Calculated properties

GFN1-xTB (tight binding) run on rhombohedral GaAlP2 (R3m), ordered, space group R3m, 12% unlike pairs finished: energy relative to the R3m ordering with 25% unlike pairs = 9.655 meV per atom
SevenNet-l3i5 (machine-learned potential) run on GaAl2B2N5 (R3m), R3m order with 0% unlike pairs finished: energy relative to the R3m ordering with 25% unlike pairs = -0.967 meV per atom
GFN1-xTB (tight binding) run on Ga2PAs (R3m), R3m order with 38% unlike pairs finished: energy relative to the R3m ordering with 25% unlike pairs = -3.118 meV per atom